Computed values

We ran optB88-vdW//rev-vdW-DF2 on OBO adsorbed on Mo(110) (remark: the same calculation in rev-vdW-DF2 missed its lab check) and found that its E_f [H2O(g)/BH3(g)/H2(g) reference] is -3.89 eV.
We ran RPBE//rev-vdW-DF2 on CHCC on Si-terminated NiSi2(111) (remark: the same calculation in rev-vdW-DF2 missed its lab check) and found that its formation energy with CH4(g) and H2(g) as reference states is 6.17 eV.